Compound, Space group, Case, Theory, Calculated energy gap [eV], observed
L12 TaRh3, Pm-3m, "(111) surface, 4.4 Å film", HSE06, 0.00, -
Mg-Sc-Rh-Ag compound Mg7ScRh2Ag6, I4mm, -, HSE06, 0.00, -
TaNbWVS8, Pmm2, -, SOGGA, 0.00, -
FeCo2, C2/m, "(001) surface, 15.8 Å film", PBEsol, 0.00, -
Mn3CuFe2Ge6, C2/m, -, PBEsol, 0.00, -
Ag-Au-Cu-Sn compound AgAuCuSn, P3m1, "(11-20) facet, 4.2 Å film", r2SCAN+D3(BJ), 0.00, -
CrIr3, P63/mmc, -, vdW-DF-C09, 0.00, -
La4Zn2In, R-3m, -, HSE03, 0.00, -
Au-In compound Au5In2, C2/c, "(110) facet, 9.6 Å film", HISS, 0.00, -
niobium sulfide NbS2, R3m, -, HSE06+D3(BJ), 0.00, "NbS2 (2H, P63/mmc): band gap 0 eV (a metal, no gap)"
Fe-Co-Ni compound FeCo4Ni7, P-1, "(001) facet, 18.0 Å film", r2SCAN+rVV10, 0.00, -
NiPt3S4, Fmmm, -, TASK, 0.22, -
(11-20)-oriented InAl3PAs3 surface, P3m1, 6.1 Å film, LDA, 0.99, -
Y3PS2, C2/m, -, r²SCAN, 0.00, -
yttrium aluminum nitride Y3AlN, Cmcm, "(110) facet, 13.6 Å film", vdW-DF3-opt2, 0.00, -
Hf-Mn-Rh compound Hf4MnRh3, P4/mmm, "(110) facet, 11.4 Å film", r²SCAN, 0.00, -
Pd2SnPbF12, R-3m, -, GW (G0W0 from HSE06), 4.74, -
(100)-oriented NaCaClBr2 surface, Cmcm, 6.2 Å film, WC, 3.76, -
(010)-oriented Ga3NPSb surface, Cm, 7.5 Å film, HISS, 2.33, -
zinc selenide ZnSe, C2, -, GW (G0W0 from r2SCAN), 1.76, ZnSe (F-43m): band gap 2.71 eV (298 K)
yttrium nickel selenide Y5NiSe4, I4/m, "(100) facet, 8.9 Å film", r²SCAN, 0.00, -
Li4Hf3TiRh4Pb4, P-43m, -, HSE06, 1.55, -
lithium strontium phosphide LiSrP, P-6m2, -, TASK, 1.96, -
InAsF6, R-3, "(11-20) surface, 15.2 Å film", r2SCAN+SOC, 4.10, -